First-principles data

[r2SCAN+rVV10] monoclinic SnIn2Te4 [C2/c, monoclinic]: ρ_calc = 5.92 g/cm3, E_coh = 3.02 eV per atom
[HSEsol] rhombohedral Cd3K2RbSb3 [R32, rhombohedral]: computed lowest direct bandgap = 0.75 eV, ρ_calc = 4.53 g/cm3, energy above the convex hull of competing phases = 41 meV/atom
[HSE06] cubic Ti2CaBaO6 [Fm-3m, cubic]: computed electronic band gap = 3.3 eV
[PBE] tetragonal KB5C [P4/nmm, tetragonal]: ρ_calc = 2.47 g/cm3, energy above the convex hull of competing phases = -61 meV/atom, E_coh = 5.85 eV per atom
[DD-r2SCANH with spin-orbit coupling] tetragonal InNaTe2 [I4/mcm, tetragonal]: computed electronic band gap = 1.5 eV
[r²SCAN] tetragonal RuCaSi [P4/nmm, tetragonal]: shear modulus μ = 48 GPa, Young's modulus = 118 GPa
[r²SCAN] monoclinic GaFeMn2C [C2/m, monoclinic]: net spin moment = 0.0 μ_B/atom
[r²SCAN] orthorhombic In3Ag3Pd4Ba2 [Pmm2, orthorhombic]: shear modulus μ = 24 GPa, Young's modulus = 65 GPa
[HSE06] orthorhombic CuLi5O3 [Cccm, orthorhombic]: computed lowest direct bandgap = 3.27 eV
[HSE06] tetragonal AgBaTeF [P4/nmm, tetragonal]: computed lowest direct bandgap = 2.52 eV
[PBE] hexagonal Ba3Li2NaF9 [P63/mmc, hexagonal], compare: mixture: volume per atom (PBE) = 13.96 A^3/atom, formation energy ΔEf at the Perdew–Burke–Ernzerhof level = -3.414 eV per atom
[r²SCAN] hexagonal FeTaB [P-62m, hexagonal]: ρ_calc = 12.49 g/cm3, E_coh = 6.84 eV per atom, D(EF) = 0.475 per eV per atom
[r²SCAN] hexagonal Zn3Cu2La [P6/mmm, hexagonal]: average volume per atom = 17 A^3/atom
[HSE06] trigonal Sc2BO3F3 [P321, trigonal]: formation energy per atom = -3.6 eV per atom
[r2SCAN+rVV10] MgCdTe2 [Pmc21]: average volume per atom = 34 A^3/atom
[TASK] YBO3 [R32]: computed smallest vertical gap minus fundamental gap at the TASK level = 0.09 eV
[PBEsol] hexagonal Fe5Si3C [P63/mcm, hexagonal]: net spin moment = 0.6 μ_B/atom
[r2SCAN+rVV10] Rb6I3Cl [R-3c]: average volume per atom = 49 A^3/atom
[r2SCAN+U] orthorhombic VCrMgO4 [Imma, orthorhombic]: ρ_calc = 4.31 g/cm3, energy above the convex hull of competing phases = 5 meV/atom
[PBE] hexagonal Hg3Y [P63/mmc, hexagonal]: ρ_calc = 11.92 g/cm3, energy above the convex hull of competing phases = -52 meV/atom, E_coh = 1.56 eV per atom, D(EF) = 0.52 per eV per atom
[r²SCAN] 3R-ZrCl2 [R3m]: net spin moment = 0.0 μ_B/atom
[HSE06] rhombohedral Bi2Ag3K2Cs [R-3m, rhombohedral]: computed lowest direct bandgap = 1.48 eV
[r2SCAN+rVV10] RbNaO [Cmcm]: net spin moment = 0.0 μ_B/atom
[HSE06] tetragonal AgRbCl3 [I4/mmm, tetragonal]: computed electronic band gap = 0.0 eV
[r2SCAN+U] tetragonal MnF3 [P4/mbm, tetragonal]: net spin moment = 1.0 μ_B/atom
[r2SCAN+D4] monoclinic PH5Cl4 [Cc, monoclinic]: formation energy per atom = -0.5 eV per atom
[r²SCAN] hexagonal AlFe3TaTi [P63mc, hexagonal]: net spin moment = 0.7 μ_B/atom
[PBE] cubic InPdMg2 [Fm-3m, cubic]: average volume per atom = 19 A^3/atom
[r²SCAN] monoclinic Ti4Pb2O9F2 [C2/m, monoclinic]: computed lowest direct bandgap = 3.04 eV
[PBE] cubic HfGdN2 [Fd-3m, cubic]: formation energy per atom = -1.7 eV per atom
[r²SCAN] cubic Cu3LuO4 [Pm-3n, cubic]: largest site-resolved magnetic moment = 0.34 μB, saturation magnetisation μ_0M_s = 0.00 T, Fermi-level spin polarization magnitude = 0.0 %, FM stabilisation energy against the most favourable competing order = -13 meV per magnetic atom
[PBEsol+DMFT at 600 K, paramagnetic] cubic RuAcO3 [Pm-3m, cubic], double counting: following, kelvin: 600: band gap of the paramagnetic state from DMFT = 0.0 eV, correlation-induced mass enhancement calculated with DMFT = 1.8, Sommerfeld coefficient γ per formula unit from DMFT = 13.2 mJ/(mol K²), maximum single-axis long-lived local moment of the paramagnetic phase from DMFT = 0.5 μB, largest single-axis instantaneous local moment from dynamical mean-field theory = 1.34 μB